DFT results

At the r²SCAN level, La5O2NS4 [C2/m] shows a highest phonon frequency of 532 cm-1, a highest longitudinal phonon frequency at gamma of 532 cm-1, a mean phonon frequency of 211 cm-1, a Debye temperature of the mean phonon frequency of 405 K, a widest phonon gap of 0 cm-1 and a zero point energy of 39.3 meV/atom.

At the r²SCAN+SOC level, n-type carriers in rhombohedral InBiTe<sub>2</sub> [R3m] (remark: The undoped crystal's own electrons and holes change the coefficient by 10 μV/K or more up to 10²⁰ per cm³ at 300 K, up to 10²⁰ at 600 K and up to 10²⁰ at 900 K, and the second set's often at heavier doping and lower temperature too. Those values, of which some even have their sign reversed, hang on the overlap, and on giving electrons and holes the same relaxation time. r2SCAN can close a real gap. HSE06 gives these bands no gap) shows a Seebeck coefficient at 300 K (doping 1e+18 per cm³) of 9 μV/K, a Seebeck coefficient at 300 K (doping 1e+19 per cm³) of 3 μV/K, a Seebeck coefficient at 300 K (doping 1e+20 per cm³) of -43 μV/K and a Seebeck coefficient at 300 K (doping 1e+21 per cm³) of -41 μV/K.

According to HSE06+SOC, orthorhombic La<sub>2</sub>Te<sub>2</sub>S [Cmc2<sub>1</sub>] has a undoped Seebeck coefficient (900 K) of -523 μV/K.

At the HSE06+SOC level, valence-band holes in triclinic AlGaMgTe<sub>2</sub>Se<sub>2</sub> [P1] shows a Seebeck coefficient at 900 K (doping 1e+18 per cm³) of 746 μV/K, a Seebeck coefficient at 900 K (doping 1e+19 per cm³) of 548 μV/K, a Seebeck coefficient at 900 K (doping 1e+20 per cm³) of 351 μV/K and a Seebeck coefficient at 900 K (doping 1e+21 per cm³) of 164 μV/K.

According to r²SCAN+SOC, n-type carriers in magnesite (magnesium carbonate) [R-3c] has a Seebeck coefficient at 900 K (doping 1e+18 per cm³) of -727 μV/K, a Seebeck coefficient at 900 K (doping 1e+19 per cm³) of -528 μV/K, a Seebeck coefficient at 900 K (doping 1e+20 per cm³) of -332 μV/K and a Seebeck coefficient at 900 K (doping 1e+21 per cm³) of -151 μV/K.

According to r²SCAN+rVV10, Na2Ag3Cl8 [C2/m] (remark: may be too low, without LO-TO splitting) has a highest phonon frequency of 296 cm-1.

According to r²SCAN and r²SCAN+rVV10, LiAsF6·3H2O [P63mc] has a largest Pockels coefficient of 1.01 pm/V, a largest n3r of 2.79 pm/V and a largest n3r over the permittivity along the field of 0.43 pm/V.

According to r²SCAN+U, double perovskite UMnSr<sub>2</sub>O<sub>6</sub> (remark: without LO-TO splitting) has a highest zone-center phonon of 691 cm-1.

At the r²SCAN+rVV10 level, orthorhombic AuCdRbS<sub>2</sub> [Pcca] (absolute temperature 300 K) shows a cubic forces at classical thermal displacements percent of harmonic of 25, a four phonon percent of heat carrying phonons scattering of 22 and a tunnelling percent of conductivity of 23.

According to r²SCAN, orthorhombic Cr<sub>2</sub>VC [Cmcm] has a highest mode slope of 3.5 cm-1/GPa, a highest mode Gruneisen parameter of 1.66, a least Gruneisen parameter of modes from 50 cm-1 of 1.25 and a bulk modulus of 300 GPa.

According to r²SCAN+U, triple perovskite barium cobalt tantalate has a rms displacement along one axis at 0 K (Ba) of 0.035 Å, a rms displacement along one axis at 0 K (Co) of 0.040 Å, a rms displacement along one axis at 0 K (Ta) of 0.026 Å and a rms displacement along one axis at 0 K (O) of 0.058 Å.

At the r²SCAN level, LaAsO3 [P21/c] shows a rms displacement at 298 K (O, a) of 0.110 Å, a rms displacement at 298 K (O, b) of 0.096 Å and a rms displacement at 298 K (O, c) of 0.099 Å.